DFT results

Task: estimate the r²SCAN+rVV10 result for the clean GaN(10$\bar{1}$0) surface after uptake of 2.0 Cl atoms/nm² (surface area of 0.99 nm² per cell) (remark: from a provisional projection).
Answer: mean ICOHP of the intact back bonds to N before the modification (surface Ga bonded to 1 Cl of the added atoms) -6.69 eV and mean ICOHP of the intact back bonds to N after the modification (surface Ga bonded to 1 Cl of the added atoms) -5.61 eV